Calculations on YBiO₂Br₂ (P4mm) with r2SCAN+rVV10 yield a ρ of 6.64 g cm⁻³, an energy relative to competing phases of 4 meV/atom and a cohesive energy (E_coh) of 4.84 eV per atom. With DFT (r2SCAN), we obtain for Cu3MnTe4 (P-43m) an average volume per atom of 24.9 Å³/atom. With r2SCAN+rVV10, we obtain for K₂HgSe₂ (Ibam) an average volume per atom of 31.9 Å³/atom. Calculations on Li5ZrN3 (R3m) with DFT (r2SCAN) yield a ρ of 3.31 g cm⁻³ and an energy relative to competing phases of 126 meV/atom. With DFT (r2SCAN), we obtain for CsLiCd₃S₄ (R3m) a ρ of 4.34 g cm⁻³, an energy relative to competing phases of 42 meV/atom and a cohesive energy (E_coh) of 2.93 eV per atom. Calculations on K₂TaNbSe₆ (Cm) with r2SCAN+rVV10 yield a ρ of 5.04 g cm⁻³, an energy relative to competing phases of 10 meV/atom, a cohesive energy (E_coh) of 4.41 eV per atom and a N(E_F) of 0.11 per eV per atom. Calculations on half-Heusler GdPtBi with hybrid DFT (HSE06) yield a computed band gap of 0.00 eV. With DFT (r2SCAN), we obtain for MgTiNi₂Bi₂ (P4̄m2) a net magnetic moment μ of 0.00 μ_B/atom. Calculations on Pb₂CdF₆ (P31c) with DFT (r2SCAN) yield an average volume per atom of 15.0 Å³/atom. Calculations on CsTiF₄ (P4/mmm) with r2SCAN+U yield a max. atomic moment of 0.70 μ_B, a saturation magnetization of 0.00 T and a lowest energy among non-FM spin configurations, referenced to FM of -21 meV per magnetic atom. With DFT (r2SCAN), we obtain for silicon(IV) fluoride (SiF₄) (I4̄3m) a net magnetic moment μ of 0.00 μ_B/atom. With hybrid DFT (HSE06), we obtain for potassium hafnium fluoride (K₂HfF₆) (P3̄m1) a computed lowest direct bandgap of 9.52 eV.